compound, system, theory, remark, intensity-weighted centroid of the harmonic frequencies [1/cm]
α-cristobalite SiO₂(101) slab bearing 4.9 single silanols (≡Si-OH) per square nanometer of surface, "band of the O-H stretch of weakly hydrogen-bonded OH bonded to Si (the lower in wavenumber of 2 such; 2 modes per cell) at the reacting site before the step O-H* + HfCp2Me2 → O-Hf(C5H5)2Me* + CH4, 1.6 nm² surface cell", rev-vdW-DF2, such values missed their lab check in r2SCAN+rVV10, 3539